Computed values

TiNb2MoN4 in P3m1, +0.5% biaxial strain in the (11-20) plane by PBEsol => electronic density of states near the Fermi level (within about 0.2 eV) 0.373 states/eV per atom, energy difference ΔE with respect to the unstrained lattice 1.241 meV per atom, direction-averaged in-plane stress σip (positive for tension) 3.659 GPa